r²SCAN run on A15 Mo₃Pt [Pm-3n, #223], Cu_{Pt} center, 1/8 substitution finished: substitution energy = 0.86 eV